Cd$_2$Pb$_3$S$_3$Se$_2$ (Imm2, no. 44), on the lattice of Cd2Hg3S3Se2 / DFT (PBEsol) / wavenumber of the lowest-lying optical phonon at the Brillouin zone centre (negative if imaginary): -79.34 cm-1
AgMg2Ga (R3m) / RPA@r2SCAN / formation enthalpy: -0.09 eV atom⁻¹
SrZrPd2 (P4/mmm), -1.5% biaxial strain in the (001) plane, other dimensions held / hybrid DFT (HSE06) / density of states within about 0.2 eV of the Fermi energy: 0.527 states/eV per atom / energy relative to the unstrained structure: 6.084 meV atom⁻¹ / mean in-plane normal stress in the tension-positive convention: -3.006 GPa
KNa$_2$LaI$_6$ (R3, no. 146), +1% biaxial strain in the (0001) plane / hybrid DFT (HSE06) / computed bandgap energy: 4.55 eV
Y$_2$Zn$_2$Te (P-6m2, no. 187) / DFT-LDA / formation enthalpy: -0.82 eV atom⁻¹
Mg7ZnSn4 (P-43m) / DFT-LDA / wavenumber of the lowest-lying optical phonon at the Brillouin zone centre (negative if imaginary): 32.25 cm-1
In$_3$GaAs$_2$P$_2$ (Pmm2, no. 25) / DFT (r2SCAN) / computed E$_g$ (direct): 0.652 eV
ScHfP$_2$ (C2/m, no. 12) / DFT (PBEsol) / density of states within about 0.4 eV of the Fermi energy: 0.337 states/eV per atom
chalcopyrite CuGaTe$_2$ / DFT (r2SCAN) (remark: doubtful) / low-frequency dielectric constant: 13.6
orthorhombic LaGaO3 (Pnma), +1.5% biaxial strain in the (001) plane / DFT (r2SCAN) / low-frequency dielectric constant: 28.2; vs measured: unstrained LaGaO3 (orthorhombic, Pnma): static permittivity 25 (at 1 MHz)
GaAl2As3 (I-4m2) / DFT (PBEsol) / wavenumber of the lowest-lying optical phonon at the Brillouin zone centre (negative if imaginary): 78.05 cm-1 / κ$_l$,avg (300 K): 37.71 W m⁻¹ K⁻¹ / basal-plane (⊥ c) lattice thermal conductivity at T = 300 K: 40.91 W m⁻¹ K⁻¹ / orientation-averaged phonon thermal conductivity at 300 K for isotopically pure material: 38.07 W m⁻¹ K⁻¹
TiNi$_4$Ga (C2/m, no. 12) / r2SCAN+rVV10 (remark: doubtful: the average over energy may be far from the value at the Fermi level itself, and can even change the other way) / density of states within about 0.4 eV of the Fermi energy: 0.644 states/eV per atom